{"compound": "Mg3CdHg2Se2Te4", "space_group": "P1, No. 1", "method": "LDA", "remark": "doubtful: it includes the strain energy of another functional's geometry", "ΔH_f [eV atom⁻¹]": -0.60}
{"compound": "RbYTe2", "space_group": "P-3m1, No. 164", "method": "SG4", "ΔH_f [eV atom⁻¹]": -1.32}
{"compound": "TaNb3SbN3", "space_group": "Cm, No. 8", "method": "GGA-PBEsol", "ΔH_f [eV atom⁻¹]": -0.68}
{"compound": "BaPtTlSn2", "space_group": "Imm2", "method": "optB88-vdW", "ΔH_f [eV atom⁻¹]": -0.52}
{"compound": "Zr2HfGa5", "space_group": "I4mm, No. 107", "method": "LDA", "ΔH_f [eV atom⁻¹]": -0.54}
{"compound": "In2B3Sb5", "space_group": "R3m, No. 160", "method": "r²SCAN", "ΔH_f [eV atom⁻¹]": 0.36}
{"compound": "Ca2RhN2", "space_group": "I4/mmm, No. 139", "method": "LDA", "ΔH_f [eV atom⁻¹]": -0.83}
{"compound": "TiAg2In", "space_group": "Fm-3m, No. 225", "method": "r²SCAN-L", "ΔH_f [eV atom⁻¹]": 0.04}